First-principles data

We ran TASK on a Sb-substituted Ge dangling-bond site (two Ge and one O back-bonds) near the Al2O3/Ge(001) interface (0.8 Å inside the Ge from interface 1, where its top (001) surface meets Al2O3) (remark: one site in one model; the same calculation in HSE06 missed its lab check) and found that its transition level above valence band of Ge (0/-1) is 0.31 eV and its transition level above valence band of Ge (-1/-2) is 0.63 eV.
We ran DFT (r2SCAN) on interstitial H near the interface of pseudomorphic Ge on Si(001) (d = 4.1 Å into Si from interface 1, 2-fold Si coordination for q = +1, 1-fold for q = -1) (remark: one site in one model; one charge is only metastable; the same calculation in HSE06 missed its lab check) and found that its transition level above valence band of Ge (0/-1) is -0.41 eV.